Computed values

We ran DFT-r2SCAN on YMnRuSi2 [I-4m2] and found that its density of states within about 0.4 eV of the Fermi level is 0.325 states/eV per atom, its spin polarisation near the Fermi level is 16.16 %, its highest zone-centre vibration of the computed cell is 407.5 cm⁻¹, its largest spin moment on one atom is 3.103 μB and its energy of mixing from YMn2Si2 and YRu2Si2 in the I4/mmm structure is -44.42 meV/atom.
We ran DFT-PBEsol on CaMg2PdPt [Cmcm, orthorhombic] and found that its density of states within about 0.4 eV of the Fermi level is 0.354 states/eV per atom, its shear modulus (Hill average) is 24.42 GPa, its Young's modulus (Hill average) is 65.85 GPa, its highest zone-centre vibration of the computed cell is 336.7 cm⁻¹, its energy of mixing from CaMg2Pt2 and CaMg2Pd2 in the I4/mmm structure is -2.211 meV/atom and its Poisson's ratio (Hill average) is 0.348.
We ran r²SCAN+SOC on Ca2Ir2Ag [Immm, orthorhombic] and found that its density of states within about 0.4 eV of the Fermi level is 0.464 states/eV per atom.
We ran rSCAN on L12 HfPt3 [Pm-3m] and found that its density of states within about 0.4 eV of the Fermi level is 0.102 states/eV per atom.
We ran vdW-DF-cx on TaV2N3 [P6_3mc, hexagonal] and found that its density of states within about 0.4 eV of the Fermi level is 0.583 states/eV per atom.
We ran WC on Co4Ni4As3P [I4mm] (remark: doubtful: the average over energy may be far from the value at the Fermi level itself, and can even change the other way) and found that its density of states within about 0.4 eV of the Fermi level is 0.517 states/eV per atom.
When VAl [Cmmm, orthorhombic] is calculated with DFT-PBEsol, the density of states within about 0.4 eV of the Fermi level is 0.706 states/eV per atom.
We ran DFT-PBEsol on ordered Sn0.25Ge1.75Pb [P3m1, trigonal] (remark: doubtful) and found that its density of states within about 0.4 eV of the Fermi level is 0.279 states/eV per atom.
We ran DFT-HSE06 on TiTa5 [P2/m, monoclinic] and found that its density of states within about 0.4 eV of the Fermi level is 1.119 states/eV per atom.
We ran DFT-PBEsol on ordered SrCo3Al0.5Ga1.5 [P-6m2, hexagonal] and found that its density of states within about 0.4 eV of the Fermi level is 1.130 states/eV per atom, its spin polarisation near the Fermi level is -54.36 %, its shear modulus (Hill average) is 61.12 GPa, its Young's modulus (Hill average) is 155.9 GPa, its highest zone-centre vibration of the computed cell is 372.9 cm⁻¹ and its largest spin moment on one atom is 0.826 μB.
We ran LDA (VWN) on Hf3TeSe [Cmcm, orthorhombic] and found that its density of states within about 0.4 eV of the Fermi level is 0.499 states/eV per atom.
When NbW [Imma] is calculated with vdW-DF3-opt2, the density of states within about 0.4 eV of the Fermi level is 0.707 states/eV per atom.
We ran r²SCAN+SOC on Cu10InSn [C2/m, monoclinic] ((010) biaxial strain, ε_∥ = -2.4%, ε_⊥ = 0) (remark: doubtful) and found that its density of states within about 0.4 eV of the Fermi level is 0.261 states/eV per atom.
We ran DFT-HSE06 on TiZn [Pmma, orthorhombic] (in the unit cell of TiAl) and found that its density of states within about 0.4 eV of the Fermi level is 0.605 states/eV per atom.
We ran DFT-r2SCAN on LiCu2BiS4 [I-42m, tetragonal] and found that its density of states within about 0.4 eV of the Fermi level is 0.518 states/eV per atom, its highest zone-centre vibration of the computed cell is 405.8 cm⁻¹ and its energy of mixing from Cu3BiS4 and Li3BiS4 in the I-42m structure is 9.942 meV/atom.
When BaSrAu4Ag2Zn4 [C2/m] (at 1.5 GPa) is calculated with BEEF-vdW, the density of states within about 0.4 eV of the Fermi level is 0.368 states/eV per atom.